1. tantalum zinc aluminum germanide (Ta2Zn3Al14Ge) in R-3m, No. 166: r²SCAN chroma C* 2, CIELAB b* 2, lowest plasma energy E_p over electric-field directions 2.96 eV, Q_LSP (−ε′/ε″) at 633 nm 1.37, polarised reflectance contrast ΔR at 633 nm 2 points, imaginary part of the interband dielectric function averaged over 800–2500 nm 125.2
2. Li-Cu-Al compound Li16Cu5Al11 in I-43m, No. 217: r²SCAN chroma C* 52, a* (redness/greenness) 51, CIELAB b* -12, lowest plasma energy E_p over electric-field directions 5.29 eV, planar-surface α_s 28 %, luminous transmittance in daylight (10 nm film) 72 %
3. Mn2Ta Laves phase: r²SCAN chroma C* 3, CIE 1976 lightness (L*) 81, a* (redness/greenness) -1, CIELAB b* 3, lowest plasma energy E_p over electric-field directions 1.61 eV, second-highest principal plasma energy divided by the highest 0.85
4. Zr2Hf2CN3 in R-3m, No. 166: r²SCAN chroma C* 51, CIELAB b* 51, lowest plasma energy E_p over electric-field directions 5.70 eV, luminous transmittance in daylight (10 nm film) 74 %, Q_LSP (−ε′/ε″) at 532 nm 2.14, R(532 nm) 70 %
5. MnPtGa in F-43m: r²SCAN chroma C* 5, CIE 1976 lightness (L*) 75, a* (redness/greenness) 4, CIELAB b* -3, lowest plasma energy E_p over electric-field directions 2.15 eV, second-highest principal plasma energy divided by the highest 1
6. potassium tantalum molybdenum oxide (K8TaMo7O24) in P4/mmm, No. 123: r²SCAN chroma C* 69, CIE 1976 lightness (L*) 38, a* (redness/greenness) 69, CIELAB b* 1, lowest plasma energy E_p over electric-field directions 3.66 eV, second-highest principal plasma energy divided by the highest 0.78
7. lanthanum silver nickel oxide (La2Ag2NiO4) in P4/mmm, No. 123: r²SCAN chroma C* 16, CIE 1976 lightness (L*) 58, a* (redness/greenness) 8, CIELAB b* 14, lowest plasma energy E_p over electric-field directions 0.45 eV, second-highest principal plasma energy divided by the highest 0.93
8. strontium magnesium cobalt hydride (SrMgCoH6) in P4/nmm, No. 129: r²SCAN chroma C* 17, CIE 1976 lightness (L*) 43, a* (redness/greenness) 7, CIELAB b* 16, lowest plasma energy E_p over electric-field directions 1.00 eV, second-highest principal plasma energy divided by the highest 0.98